First-principles data

formula	space group	system	theory	remark	distance between the K-O neighbours that the load stretches most (at 45% tensile strain) [Å]	distance between the K-O neighbours that the load stretches most (at 47.5% tensile strain) [Å]	distance between the K-O neighbours that the load stretches most (at 50% tensile strain) [Å]	distance between the K-O neighbours that the load stretches most (at 52.5% tensile strain) [Å]	distance between the K-O neighbours that the load stretches most (at 55% tensile strain) [Å]	distance between the K-O neighbours that the load stretches most (at 57.5% tensile strain) [Å]
KO3Ta	Pm-3m, No. 221	cubic perovskite, uniaxial tension along [111], lateral stresses relaxed	r²SCAN	run without spin, though a magnetic state lies lower at the highest stress; past the first instability in r2SCAN	3.672	3.724	3.776	3.828	3.880	3.931